First-principles data

compound & symmetry & case & method & mean distance to the nearest neighbour [Å] & distance between the film's outermost nuclei [Å] & shortest distance between two atoms [Å] \\
\hline
Ca2Au3Zn6 & P-62m & (10-10) surface, 6.6 Å film & r2SCAN meta-GGA & 2.650 & 5.084 & 2.526 \\
ordered Mg₀.₂Zn₀.₈Se₀.₈Te₀.₂ & Cm, #8 & (010) facet, 6.1 Å thick film & HSE06 hybrid DFT & 2.447 & 4.662 & 2.385 \\
Ru2GeSi & Fm-3m & (110) surface, 6.3 Å film & r2SCAN meta-GGA & 2.500 & 4.624 & 2.469 \\
Sr2HfTe4 & Pbam & (010) surface, 13.1 Å film & HSE06 hybrid DFT & 2.980 & 12.12 & 2.810 \\
La₂CuZnSi₂ & P6̄m2, #187 & (112̄0) facet, 4.2 Å thick film & r2SCAN meta-GGA & 2.552 & 2.396 & 2.288 \\
HfPd₅In₄ & P4/mmm, #123 & (110) facet, 7.0 Å thick film & r2SCAN meta-GGA & 2.763 & 5.118 & 2.694 \\
AgPbSeF & P4/nmm, #129 & (100) facet, 8.2 Å thick film & HSE06 hybrid DFT & 2.459 & 6.449 & 2.225 \\
ZrNi₂Si & P6₃/mmc, #194 & (101̄0) facet, 10.2 Å thick film & r2SCAN meta-GGA & 2.396 & 8.830 & 2.321 \\